| Formula | Space group | Case | Functional | Remark | Result |
|---|---|---|---|---|---|
| wurtzite Al$_{0.75}$Sc$_{0.25}$N co-doped with 2.08% C and 2.08% O on the anion sublattice | - | zero external stress, random alloy modelled by one Al$_{36}$Sc$_{12}$CN$_{46}$O SQS | GGA-PBEsol | the same calculation in r2SCAN+rVV10 missed its lab check | kt2 (electromechanical coupling) 19.4 % |
| reaction Al(N(CH3)2)(CH3)* → Al(N(CH3)2)* + CH3* on Mo(111) | - | - | rev-vdW-DF2 | this method puts whole depositions too far uphill | ΔE$_{rxn}$ (species adsorbed separately) -0.06 eV |
| gaseous PbCl3⁺ | - | singlet, cation of: lead trichloride | ωB97X-D3(BJ) | - | vibrational zero-point energy 0.091 eV |
| clean a-InGaZnO$_{4}$ | - | etch step (*Cl)(*O)2ZnCl → the surface without it + ZnCl2(g) (ZnCl2 leaving; once the site has reacted with 2 HCl), 1.16 nm^2 surface supercell | r2SCAN+rVV10 | not checked against measurements; one patch of a glass that a learned potential made; the products lie above the transition state; the saddle covers only part of the step | activation energy 0.02 eV |
| dissociation step [VO$_{2}$(H$_{3}$PO$_{4}$)(H$_{2}$O)$_{3}$]⁺ = [VO$_{2}$(H$_{2}$PO$_{4}$)(H$_{2}$O)$_{3}$] + H⁺ (aqueous) | - | ligand, in any protonation state: phosphate | r2SCAN-D4/SMD//B3LYP-D4 with 12 explicit outer waters | the same calculation in ωB97M-V/SMD missed its lab check; the method's mean absolute error on like measurements is 2.6 log units; a species often fell apart among outer waters | negative base-10 logarithm of the acid dissociation constant at 25 °C -3.8 |
| gas-phase dissociative ionization e⁻ + 2-C4F6 → CF3CC + CF3⁺ + 2 e⁻ | - | parent molecule: hexafluoro-2-butyne | PBE0-D3(BJ)//ωB97X-D3(BJ) | - | 0 K thermochemical threshold energy 14.36 eV |
| gas-phase negative ion formation via e⁻ + GaFBr → GaF + Br⁻ | - | - | PBE0-D3(BJ)//ωB97X-D3(BJ) | not checked against measurements | 0 K thermochemical threshold energy -1.81 eV |
| gaseous AlEt⁺ | - | doublet, cation of: ethylaluminium | ωB97X-D3(BJ) | - | vibrational zero-point energy 1.733 eV; lowest harmonic vibrational frequency 175 cm⁻¹; highest harmonic vibrational frequency 3160 cm⁻¹ |
| OH-terminated m-ZrO$_{2}$($\bar{1}$11) (4.5 bridging OH nm⁻²) | - | C atom (bonded to H and 2 C) of intact adsorbed acetylacetone (enol), coverage 0.75 × 10¹⁴ cm⁻² | r2SCAN ΔSCF on r2SCAN+rVV10 geometries | not checked against measurements; at best metastable, as a reacted form is lower; a bond of the surface opens | C 1s CLS vs. gaseous acetylacetone (C site bonded to H and 2 C) -0.94 eV; initial-state part of the C 1s shift (relative to C bonded to H and 2 C in gaseous Hacac) 0.41 eV; final-state (screening) part of the C 1s shift (relative to C bonded to H and 2 C in gaseous Hacac) -1.35 eV |
| HF adsorbed on hydroxylated rutile SnO2(110), with 4.7 terminal OH and 4.7 bridging OH per nm² | - | coverage 0.78 per nm², intact | ωB97M-V//r2SCAN+rVV10 | not checked against measurements; partly dissociated, with a bond stretched by over 18%; depends on the slab's thickness | ΔE$_{ads}$ (negative means binding) -0.65 eV |
| bare TiN(100) | - | tricarbonyl(2,3-dimethylbutadiene)ruthenium adsorbed on a full inhibitor layer of butylphosphonic acid (bound by BuPO3H2 → PC4H10O3* + ½ H2; 5.6 per nm²), less one molecule per cell,, 1.78 nm² cell, gas at 10 Pa | transition-state theory on rev-vdW-DF2//r2SCAN+rVV10 | not checked against measurements; its electronic state is in doubt; with estimated vibrations | log10 of the fractional coverage of physisorbed or chemisorbed intact molecules in equilibrium with the gas at 250 °C, not counting reactions -10.9 |
| SiFBrI + H⁺ + 2e⁻ channel in the electron ionization of gas-phase SiHFBrI | - | - | PBE0-D3(BJ)//ωB97X-D3(BJ) | not checked against measurements | 0 K thermochemical threshold energy 17.23 eV |
| the gas-phase dissociative ionization e⁻ + VO2F → VO2⁺ + F + 2 e⁻ | - | - | r2SCAN-D4//ωB97X-D3(BJ) | not checked against measurements | 0 K thermochemical threshold energy 14.42 eV |
| anatase TiO₂ | - | substitutional potassium on the titanium site | DD-RSH-CAM | this charge state isn't settled | d$_{min}$(K–O), q = -3 2.24 Å; magnitude of the K displacement from its lattice site for defect charge -3 0.01 Å |
| AlN:Dy (16.7 cat%), layered hexagonal structure with the layers fixed flat | - | zero external stress, random alloy modelled by one Al$_{40}$Dy$_{8}$N$_{48}$ SQS | r2SCAN+rVV10 | not checked against measurements | lattice parameter a 3.397 Å; c lattice parameter 4.392 Å |
| H-passivated Si(001)-(2×1) | - | reaction AsH3(g) + H* → AsH2* + H2(g) (exchange with a surface group; the two bonds swap partners) at a surface Si atom, periodic surface cell, 2.36 nm² | transition-state theory on ωB97M-V//r2SCAN+rVV10 | not checked against measurements | log₁₀ of the rate of crossing the barrier from the gas, per free site, in s⁻¹, at p = 1 Torr and T = 400 °C -13.5; log₁₀ of the rate of crossing the barrier from the gas, per free site, in s⁻¹, at p = 1 Torr and T = 600 °C -9.7; log₁₀ of the rate of crossing the barrier from the gas, per free site, in s⁻¹, at p = 1 Torr and T = 800 °C -7.2; log₁₀ of the rate of crossing the barrier from the gas, per free site, in s⁻¹, at p = 1 Torr and T = 1000 °C -5.5; base-10 logarithm of the rate constant (s⁻¹) at 400 °C, with the adsorbed state as the initial state -5.7; base-10 logarithm of the rate constant (s⁻¹) at 600 °C, with the adsorbed state as the initial state -1.6 |
| a stack of MoS2, WS2 and WS2 (bottom to top) in AbA CaC AbA stacking | - | sites lettered from the bottom, anions in capitals, strained to a common lattice | rev-vdW-DF2 with spin-orbit coupling | not checked against measurements | proportion of the conduction-band-edge state localised in layer 2 from the bottom 46 %; proportion of the conduction-band-edge state localised in layer 3 from the bottom 14 % |
| orthorhombic GeSe | - | Ru incorporated on the Ge sublattice (Ru$_{\mathrm{Ge}}$) | HSE | less sure for a partly filled d or f shell; a charge may not be stable | (0/1-) CTL above the VBM 1.00 eV; (0/1-) CTL below the CBM 0.37 eV; (1-/2-) CTL above the VBM 1.11 eV; (1-/2-) CTL below the CBM 0.25 eV |
| β-Si3N4(0001) with 6.0 NH2 and 6.0 NH per nm² | - | band of the Mo-N stretch of N bonded to Mo and Si (mixed with the Si-N stretch of N bonded to Mo and Si; one mode per cell) at the reacting site after the step N-MoCl4* + NH3 → N-MoCl3(NH2)* + HCl (earlier: MoCl5 binds at N-H and loses Cl as HCl; one surface proton had also moved), 1.5 nm² cell | rev-vdW-DF2 | the product may have lower forms | average interatomic distance in the bonds that stretch 1.764 Å |
| e + Hf(OH)$_{3}$ → OH + Hf(OH)$_{2}$+ + 2e (dissociative ionization, gas phase) | - | - | ωB97M-V//ωB97X-D3(BJ) | not checked against measurements | 0 K thermochemical threshold energy 12.00 eV |
| rutile TiO$_{2}$ supercell (8 formula units) containing 1 oxygen vacancy and 2 Ga substituting for Ti | - | coherent (110) epitaxy on RuO$_{2}$, most stable of the configurations tested, P1, ideal rutile setting with a ≤ b, single-domain state at 0 K, strain held fixed | GGA-PBEsol | the same calculation in r2SCAN+rVV10 missed its lab check; for one orientation of the dopants; the cell is polar, so this may be a frozen ferroelectric's response; undoped rutile TiO2 comes out much too soft | through-thickness large-signal dielectric constant κ for a ±1 MV/cm field swing 90.4; change in out-of-plane polarization from 0 to 1 MV/cm, for the stiffer sign of the field 5.99 μC/cm²; energy density ∫E dP on charging to 1 MV/cm in the stiffer of the two out-of-plane directions 2.80 J/cm³ |
| (31$\bar{4}$0)-oriented 180° domain wall in CuI with the wurtzite structure | - | IDB*, kink density 1 per 3.5 cells, wall displacement via kink migration, ε$_{xx}$ = ε$_{yy}$ = -3% with z along the polar axis | r2SCAN+rVV10 | not checked against measurements; a lower form on the path isn't counted | domain wall formation energy per unit area -19.2 mJ/m²; Peierls energy barrier for one-step translation of the whole domain wall 48.7 mJ/m²; critical field for barrierless motion of the entire domain wall at 0 K 48 MV/cm |
| gaseous Ge(CH2SiMe3)Cl3 | - | name: trichloro(trimethylsilylmethyl)germane | binary-encounter-Bethe (BEB) theory on Hartree-Fock orbitals with an ωB97M-V threshold | not checked against measurements | total electron-impact ionization cross section at 12 eV 0.183 Å²; total electron-impact ionization cross section at 15 eV 2.28 Å²; total electron-impact ionization cross section at 20 eV 8.45 Å²; total electron-impact ionization cross section at 30 eV 17.1 Å²; total electron-impact ionization cross section at 50 eV 24.2 Å²; total electron-impact ionization cross section at 70 eV 25.5 Å² |
| Si0.5Ge0.5(100)-(2×1), with one H on each dimer atom | - | etch step (*Ge)2(*SiH)GeF + HF(g) → (*Ge)(*SiH)GeF2 + *GeH (HF breaking the Ge-Ge back bond), 1.22 nm² cell | r2SCAN+rVV10 | one random arrangement of the alloy | Ge-F separation at the saddle point (bond formed in the reaction) 2.01 Å; Ge-H separation at the saddle point (bond formed in the reaction) 1.89 Å; r(F-H) at the TS, bond broken 1.11 Å; r‡(Ge-Ge), bond cleaved in the reaction 3.03 Å; lower bound on the imaginary frequency of the transition state 520 cm⁻¹ |
| isolated Cu adatom on a monolayer of Pd grown pseudomorphically on Cu(100) | - | - | GGA-PBEsol | not checked against measurements; the adatom is partly embedded, or the surface buckles under it; the added element's arrangement is assumed | adatom migration barrier for hopping in the most favourable direction 0.640 eV |
| clean Pt(111) | - | one impact of a neutral 6.8 eV Xe atom, projectile launched 45° from the normal, aimed to miss one top-layer platinum atom by 1.61 Å and another by 1.20 Å, 0 K substrate | r2SCAN molecular dynamics | not checked against measurements; one trajectory, not a mean | Xe kinetic energy after reflection 4.25 eV; ratio of outgoing to incoming kinetic energy for scattered xenon 62.6 %; off-normal exit angle of the reflected Xe projectile 58 degrees; lab-frame scattering angle of reflected Xe w.r.t. its incident direction 77 degrees |
| In4AsP3 | P-43m | interstitial B, an ordered alloy | DD-RSH-CAM | a lower state may be missing; this method missed its lab check | lowest stable defect charge state 0.00 e |
| bare Ru(0001) | - | C atom (bonded to 3 H and N; one of 8 alike) of intact adsorbed Ta(NMe2)5, coverage 0.99 per nm² | PBEsol ΔSCF on r2SCAN+rVV10 geometries | not checked against measurements; at best metastable, as a reacted form is lower | C 1s XPS chemical shift vs. C bonded to 3 H and N in gas-phase Ta[N(CH3)2]5 (adsorbate-free surface work function added) 0.02 eV |
| cubic zirconium nitride ZrN | Fm$\bar{3}$m, #225 | free-standing [110] nanowire (d = 0.43 nm), 4 atoms/cell, cell formula Zr$_{2}$N$_{2}$ | r²SCAN | magnetic here, unlike the bulk, perhaps spuriously | smeared DOS at E$_{F}$ (Fermi level inside the gap) 0.000 states/(eV atom) |
| amorphous In-Ga-Zn-O (In:Ga:Zn = 2:1:1) | - | Ga atom (bonded to 5 O; 3.83 Å from the defect) at an O vacancy holding two H (charge 0; as two H on metals; the missing O was bonded to 1 In, 1 Ga and 2 Zn; nearest metals In at 1.9 Å, Ga at 2.0 Å, Zn at 2.1 Å, Zn at 2.2 Å and Zn at 3.6 Å) | HSE06 on r2SCAN geometries | such values missed their lab check; a learned potential made the glass | C_Q(⁷¹Ga) -15.0 MHz |
| an isolated pair of neutral Mg atoms | - | lowest electronic state found, relative to the separate atoms | scalar-relativistic LDA | not checked against measurements | interaction energy ΔE$_{int}$ at 0.1 Å 10760.4 eV; interaction energy ΔE$_{int}$ at 0.125 Å 7555.8 eV; interaction energy ΔE$_{int}$ at 0.15 Å 5585.3 eV; interaction energy ΔE$_{int}$ at 0.2 Å 3336.3 eV; interaction energy ΔE$_{int}$ at 0.25 Å 2117.6 eV; interaction energy ΔE$_{int}$ at 0.3 Å 1402.1 eV |
| reaction W(N(CH3)2)* + H* → W* + HN(CH3)2* on Si-terminated tetragonal WSi2(112) | - | - | r2SCAN+rVV10//rev-vdW-DF2 | the same calculation in rev-vdW-DF2 missed its lab check; only an estimate, as no saddle converged | activation energy relative to the separately adsorbed reactants 1.98 eV |